| Compound | Symmetry | System | Functional | Remark | Result |
|---|---|---|---|---|---|
| zinc-blende BeSe | F-43m | -1% biaxial strain in the (111) plane | WC | - | hole mass (harmonic mean over directions) 0.354 m_e; energy relative to the unstrained cell 2.029 meV/atom; mean in-plane stress, positive in tension -1.982 GPa |
| Ga2TeSe4 | I4/m | +1% uniaxial strain along [001] | DFT (PBEsol) | - | hole mass (harmonic mean over directions) 0.987 m_e; energy relative to the unstrained cell 0.528 meV/atom; uniaxial stress, positive in tension 0.800 GPa |
| CuSiSbS | R3m | - | DFT (r2SCAN) | - | hole mass (harmonic mean over directions) 0.289 m_e; median energy of the optical transitions 3.813 eV |
| PbSrInSbO6 | F-43m | on the lattice of PbSrBiSbO6 | DFT (PBEsol) | doubtful: the gap is so narrow that the bands may be inverted | hole mass (harmonic mean over directions) 1.303 m_e |
| B2CaSe6Sr2 | C2/m | - | DFT (PBEsol) | - | hole mass (harmonic mean over directions) 0.511 m_e |
| Ga2Mg2O2Se3 | P-3m1 | - | r2SCAN+D3(BJ) | - | hole mass (harmonic mean over directions) 0.457 m_e; elastic constant C11 83.72 GPa; elastic constant C12 80.61 GPa; elastic constant C13 16.55 GPa; elastic constant C33 70.60 GPa |
| CdHgPbS4Zn | Cm | - | DFT (PBEsol) | - | hole mass (harmonic mean over directions) 1.073 m_e |
| CdSe3TeZn3 | R3m | - | DFT (r2SCAN) | - | hole mass (harmonic mean over directions) 0.277 m_e |
| Na2ThAs2 | P-3m1 | - | r2SCAN+SOC | doubtful | hole mass (harmonic mean over directions) 0.492 m_e |
| CuHfLiS4Zn | P222 | -2% uniaxial strain along [010] | HLE16 | - | hole mass (harmonic mean over directions) 2.264 m_e |
| B2InN4Sc | I-42m | - | DFT (PBEsol) | doubtful | hole mass (harmonic mean over directions) 1.408 m_e |
| C4H10Se | P21 | at 4 GPa | r2SCAN+D3(BJ) | - | hole mass (harmonic mean over directions) 2.957 m_e |
| ordered Ba0.75Sr0.25O | Amm2 | - | DFT (LDA) | - | hole mass (harmonic mean over directions) 2.146 m_e |
| C10H10O2S2 | C2/c | -0.75% biaxial strain in the (010) plane | rVV10 | doubtful | hole mass (harmonic mean over directions) 3.569 m_e |
| Ge3Mg4Se5Te2 | R3m | -2% biaxial strain in the (0001) plane | DFT (PBEsol) | - | hole mass (harmonic mean over directions) 0.461 m_e; energy relative to the unstrained cell 6.618 meV/atom; mean in-plane stress, positive in tension -2.395 GPa |
| C16H22O8 | P-1 | at 2 GPa | DFT (LDA) | - | hole mass (harmonic mean over directions) 1.998 m_e |